Calculated properties

At the DFT-HSE06 level, BiLiO6Ti2 [No. 25] shows an a-axis lattice constant of 3.710 Å, a lattice parameter b of 7.489 Å, a length of lattice vector c of 4.755 Å, a D_calc of 5.123 g/cm^3 and an average nearest-neighbor distance of 1.894 Å. According to DFT-PBEsol, Cd3Se4Sn [No. 121] has a static dielectric constant ε0 of 13. At the HSE12 level, BiInO2Y6 [No. 225] shows a calculated energy gap of 0.0 eV. According to DFT (LDA), AgLu3O6 [No. 10] (remark: doubtful: it includes the strain energy of another functional's geometry) has a ΔHf of -2.9 eV/atom. According to DFT-r2SCAN, Mo3WSe12 [P-1] has a lowest Γ-point phonon frequency excluding acoustic modes (imaginary reported as negative) of 22.59 cm⁻¹. According to DFT-PBEsol, BCa3O3Sb [No. 194] has a ΔHf of -2.4 eV/atom. At the DFT-HSE06 level, ReNiB2 [Amm2] shows a calculated energy gap of 0.0 eV. According to LDA+SOC, PbCl4 [C2/c] (at 1.5 GPa) (remark: without LO-TO splitting) has an ω_max(Γ) of 336 cm⁻¹.